First-principles data

crystal & system & theory & remark & result \\
\hline
a-InGaZnO (In:Ga:Zn = 2:3:1) & O atom (bonded to 1 In, 1 Ga and 1 Zn; 3.45 Å from the defect) at an O vacancy (charge +2; the missing O was bonded to 2 Ga and 1 Zn; nearest metals Zn at 2.2 Å, In at 2.5 Å, Ga at 2.7 Å, Ga at 3.0 Å and Zn at 3.2 Å) & LAK on r2SCAN geometries & such values missed their lab check; a learned potential made the glass & NQCC C_Q for ¹⁷O -2.32 MHz \\
Cl transfer to the surface (SiH2Cl2* → SiH2Cl* + Cl*) on the Si-terminated NbSi2(10-12) slab with a preadsorbed F layer of 16.3 atoms nm⁻² & surface cell area 1.53 nm² & harmonic transition-state theory on r2SCAN+rVV10//rev-vdW-DF2 & the same calculation in rev-vdW-DF2 missed its lab check on clean surfaces' barriers; the layer has a lower arrangement that the search missed; the barrier may be far too high, as the path may not begin at the reactant's lowest pose; the surface itself rearranges; counts from the reactant's rearranged layer; the top may be too high, as its layer is in a higher form than the reactant's; may include a further rebuilding of the surface & log10 γ (reaction probability per gas-phase collision with the surface, no blocking by the layer, 300 °C) -53.0 \\
a-InGaZnO (In:Ga:Zn = 1:1:2) & O atom (neighbours Ga at 1.86 Å (which has 4 O), Zn at 2.07 Å (4 O), Zn at 2.19 Å (4 O), In at 2.20 Å (5 O); 2.89 Å from the defect) at an O vacancy (charge 0; the missing O was bonded to 1 In, 1 Ga and 2 Zn; nearest metals Zn at 1.8 Å, In at 1.9 Å, Zn at 1.9 Å, Ga at 2.5 Å and Zn at 3.4 Å) & LAK with a full core hole on r2SCAN geometries & such values missed their lab check; a learned potential made the glass & O K-edge XANES onset shift (same atom, with defect minus without) 0.04 eV; O K-edge XAS centroid shift vs. the same atom in the defect-free structure -0.27 eV \\
Fe4 cluster adsorbed on clean AlN(10-10) & before reaction with the surface & rev-vdW-DF2 & the same calculation in r2SCAN+rVV10 missed its lab check; the flat form isn't level & energy of the heaped or upright form relative to the flat-lying form 0.13 eV \\